crystal & space group & functional & result & lab value \\
\hline
Ga2VO4 & Imma & r2SCAN+U & density 5.78 g/cm³; energy above competing phases 49 meV/atom; states at Fermi level 0.04 per eV per atom & - \\
Cd1 O4 S1 & F-43m, No. 216 & r2SCAN meta-GGA & density 2.42 g/cm³; energy above competing phases 168 meV/atom; cohesive energy 3.93 eV/atom & Cd1 O4 S1 (rhombic, Pmn21): density 4.69 g/cm³ \\
B20 CrGe & P213 & DFT (PBEsol) & density 7.97 g/cm³; energy above competing phases 65 meV/atom; states at Fermi level 0.97 per eV per atom & - \\
rhombohedral Fe$_{6}$Co & R-3m, rhombohedral & r2SCAN meta-GGA & density 8.10 g/cm³; energy above competing phases 8 meV/atom; cohesive energy 4.74 eV/atom; states at Fermi level 0.60 per eV per atom & - \\
TiN & - & r2SCAN meta-GGA & density 5.42 g/cm³; energy above competing phases -67 meV/atom; cohesive energy 6.68 eV/atom; states at Fermi level 0.41 per eV per atom & density 5.29 g/cm³, cohesive energy 6.7 eV per atom (rock-salt) \\
FeTi3S6 & P-31c & r2SCAN meta-GGA & density 3.61 g/cm³; energy above competing phases 52 meV/atom; cohesive energy 4.99 eV/atom; states at Fermi level 0.12 per eV per atom & - \\
Mo2GaC MAX phase & P63/mmc & r2SCAN meta-GGA & density 8.58 g/cm³; energy above competing phases 46 meV/atom; cohesive energy 5.55 eV/atom; states at Fermi level 0.54 per eV per atom & density 8.79 g/cm³ (theoretical density from lattice parameters) \\
V3C & Cmcm & r2SCAN meta-GGA & density 6.38 g/cm³; energy above competing phases 29 meV/atom; cohesive energy 5.81 eV/atom; states at Fermi level 0.46 per eV per atom & - \\